Calculated properties

With PBE, we obtain for the (11-20) surface of ScZnAlO4 (R3m) (8.0 Å film) a CBM depth below vacuum of 2.52 eV.